Simulation summary

TlMoBr6 (P-1)
functional: HSE
largest magnitude of the magnetisation integrated over one Mo-centred atomic sphere: 2.10 μB

monoclinic O12 Rb2 U3 W1 (C2/m, no. 12)
functional: HSE
largest magnitude of the magnetisation integrated over one U-centred atomic sphere: 0.88 μB

rhombohedral Ba3 Ca1 O6 Rh1 (R-3c, no. 167)
functional: HSE
largest magnitude of the magnetisation integrated over one Rh-centred atomic sphere: 0.60 μB

C10H10CuN2O4 (P-1)
functional: HSE
largest magnitude of the magnetisation integrated over one Cu-centred atomic sphere: 0.75 μB

monoclinic Ce1 Cl3 Y1 (C2/m, no. 12)
functional: HSE
largest magnitude of the magnetisation integrated over one Ce-centred atomic sphere: 1.00 μB

orthorhombic Cl3 Pr3 Ru1 (Pnma, no. 62)
functional: HSE
remark: 4f moments left out
largest magnitude of the magnetisation integrated over one Pr-centred atomic sphere: 0.13 μB

CuNiAuO4 (Imma)
functional: HSE
largest magnitude of the magnetisation integrated over one Ni-centred atomic sphere: 1.69 μB
largest magnitude of the magnetisation integrated over one Cu-centred atomic sphere: 0.70 μB
largest magnitude of the magnetisation integrated over one Au-centred atomic sphere: 0.38 μB
largest magnitude of the magnetisation integrated over one O-centred atomic sphere: 0.21 μB

CuNiFeF6 (P42nm)
functional: HSE
largest magnitude of the magnetisation integrated over one Fe-centred atomic sphere: 3.47 μB
largest magnitude of the magnetisation integrated over one Ni-centred atomic sphere: 1.75 μB
largest magnitude of the magnetisation integrated over one Cu-centred atomic sphere: 0.82 μB

monoclinic Ir1 O7 Sm3 (Pm, no. 6)
functional: HSE
remark: 4f moments left out
largest magnitude of the magnetisation integrated over one Ir-centred atomic sphere: 0.88 μB
largest magnitude of the magnetisation integrated over one O-centred atomic sphere: 0.22 μB

Mo3SeCl7 (P3m1)
functional: HSE
largest magnitude of the magnetisation integrated over one Mo-centred atomic sphere: 2.15 μB

CrSbF4 (Pmn21)
functional: HSE
largest magnitude of the magnetisation integrated over one Cr-centred atomic sphere: 2.79 μB

monoclinic Cl6 Fe1 In1 Rb1 (C2, no. 5)
functional: HSE
largest magnitude of the magnetisation integrated over one Fe-centred atomic sphere: 3.62 μB